DFT results

NpSc2YO8 (Cmmm) / r2SCAN shifted to the HSE06 gap / calculated absorption onset energy minus bandgap 0.10 eV / optical absorption edge at 10 μm⁻¹ (direct transitions only) 3.61 eV / direct optical absorption coefficient α at λ = 589 nm 0.00 per μm / ideal PCE at 0.5 μm absorber thickness (direct transitions only) 7.0 %
Pu2AgLiS4 (P2/m) / r2SCAN shifted to the HSE06 gap / calculated absorption onset energy minus bandgap 0.62 eV / optical absorption edge at 10 μm⁻¹ (direct transitions only) 2.53 eV / direct optical absorption coefficient α at λ = 589 nm 0.00 per μm / ideal PCE at 0.5 μm absorber thickness (direct transitions only) 11.3 %
Rh3TeBr7 (P3m1) / r2SCAN+rVV10 shifted to the HSE06 gap / calculated absorption onset energy minus bandgap 0.10 eV / optical absorption edge at 10 μm⁻¹ (direct transitions only) 2.42 eV / direct optical absorption coefficient α at λ = 589 nm 0.00 per μm / ideal PCE at 0.5 μm absorber thickness (direct transitions only) 17.7 %
VO2 (I4/m) / r2SCAN+U shifted to the HSE06 gap / calculated absorption onset energy minus bandgap 0.34 eV / optical absorption edge at 10 μm⁻¹ (direct transitions only) 2.84 eV / direct optical absorption coefficient α at λ = 589 nm 0.00 per μm / ideal PCE at 0.5 μm absorber thickness (direct transitions only) 8.9 %
AgUI6 (P-31m) / r2SCAN+rVV10 shifted to the HSE06 gap / calculated absorption onset energy minus bandgap 0.11 eV / optical absorption edge at 10 μm⁻¹ (direct transitions only) 1.81 eV / direct optical absorption coefficient α at λ = 589 nm 7.9 per μm / ideal PCE at 0.5 μm absorber thickness (direct transitions only) 29.6 %
CdCe2Cs2S6 (C2/m) / r2SCAN+rVV10 shifted to the HSE06 gap / calculated absorption onset energy minus bandgap 0.11 eV / optical absorption edge at 10 μm⁻¹ (direct transitions only) 2.52 eV / direct optical absorption coefficient α at λ = 589 nm 0.00 per μm / ideal PCE at 0.5 μm absorber thickness (direct transitions only) 13.7 %
CrAsS (Pca21) / r2SCAN shifted to the HSE06 gap / calculated absorption onset energy minus bandgap 0.56 eV / optical absorption edge at 10 μm⁻¹ (direct transitions only) 2.40 eV / direct optical absorption coefficient α at λ = 589 nm 0.00 per μm / ideal PCE at 0.5 μm absorber thickness (direct transitions only) 12.7 %
TbCeNa2Se4 (P2/m) / r2SCAN+rVV10 shifted to the HSE06 gap (remark: 4f levels left out) / calculated absorption onset energy minus bandgap 0.20 eV / optical absorption edge at 10 μm⁻¹ (direct transitions only) 4.95 eV / direct optical absorption coefficient α at λ = 589 nm 0.00 per μm / ideal PCE at 0.5 μm absorber thickness (direct transitions only) 4.6 %
VTlCs2Se4 (I-42m) / r2SCAN+rVV10 shifted to the HSE06 gap / calculated absorption onset energy minus bandgap 0.04 eV / optical absorption edge at 10 μm⁻¹ (direct transitions only) 2.47 eV / direct optical absorption coefficient α at λ = 589 nm 0.00 per μm / ideal PCE at 0.5 μm absorber thickness (direct transitions only) 13.4 %
Zn3Se2S (Cc) / r2SCAN shifted to the HSE06 gap / calculated absorption onset energy minus bandgap 0.04 eV / optical absorption edge at 10 μm⁻¹ (direct transitions only) 3.93 eV / direct optical absorption coefficient α at λ = 589 nm 0.00 per μm / ideal PCE at 0.5 μm absorber thickness (direct transitions only) 8.2 %
Mg2NaRbAs2 (P4mm) / r2SCAN+rVV10 shifted to the HSE06 gap / calculated absorption onset energy minus bandgap 0.10 eV / optical absorption edge at 10 μm⁻¹ (direct transitions only) 2.73 eV / direct optical absorption coefficient α at λ = 589 nm 4.6 per μm / ideal PCE at 0.5 μm absorber thickness (direct transitions only) 27.6 %
TaIrO4 (I41md) / r2SCAN shifted to the HSE06 gap / calculated absorption onset energy minus bandgap 0.08 eV / optical absorption edge at 10 μm⁻¹ (direct transitions only) 3.03 eV / direct optical absorption coefficient α at λ = 589 nm 0.00 per μm / ideal PCE at 0.5 μm absorber thickness (direct transitions only) 10.2 %